We ran r2SCAN on TlBa6Lu2Ta3O18 (#147) and found that its formation enthalpy is -3.22 eV per atom.
We ran r²SCAN+U+rVV10 on MgCo2Al6O12 (#141) and found that its formation enthalpy is -2.99 eV per atom.
We ran r²SCANh on scheelite-type BaMoO4 (I41/a) and found that its formation enthalpy is -2.74 eV per atom. As measured, it has a formation enthalpy of -373.8 kcal/mol (298 K).
When CsZr3CoP2S2 (#166) is calculated with r2SCAN, the formation enthalpy is -1.50 eV per atom.
We ran r2SCAN on Zr7As8 (Fm-3m) and found that its formation enthalpy is -1.23 eV per atom.
We ran r²SCAN+rVV10 on LiSr2AsSe (P63/mmc) and found that its formation enthalpy is -1.68 eV per atom.
When Ca4Ni3O8(O2)2 (#2) is calculated with r²SCAN+U+rVV10, the formation enthalpy is -1.74 eV per atom.
When Na2AgAs (#62) is calculated with r²SCAN+rVV10, the formation enthalpy is -0.40 eV per atom.
We ran PBEsol on SbS (#15) and found that its formation enthalpy is -0.20 eV per atom.
We ran r²SCAN+rVV10 on Bi4TeS5 (P2/m) and found that its formation enthalpy is -0.34 eV per atom.
When Ba2CaSeO6 (#225) is calculated with HSE06, the formation enthalpy is -2.20 eV per atom.
We ran r²SCAN+rVV10 on Ta4Se9 (Amm2) and found that its formation enthalpy is -0.77 eV per atom.